Re (rhenium) (space group No. 194), tensile axis ∥ [10-10], all other σij = 0
functional: r²SCAN
remark: in r2SCAN the structure is unstable, or nearly so, even before it's strained
bond length d of the most stretched Re–Re pair at a tensile strain of 12.5%: 3.001 Å
bond length d of the most stretched Re–Re pair at a tensile strain of 15%: 3.053 Å
bond length d of the most stretched Re–Re pair at a tensile strain of 17.5%: 3.105 Å
bond length d of the most stretched Re–Re pair at a tensile strain of 20%: 3.159 Å
bond length d of the most stretched Re–Re pair at a tensile strain of 22.5%: 3.213 Å
bond length d of the most stretched Re–Re pair at a tensile strain of 25%: 3.268 Å